Simulation summary

Σ3 (112) symmetric tilt grain boundary about the [11̄0] axis in CsCl-type RuAl, with P substituting for Ru, boundary loaded with 1.15 solute atoms per nm²; r2SCAN (remark: not checked against measurements); minimum E_seg with respect to an equivalent bulk RuAl site (negative if bound): -0.93 eV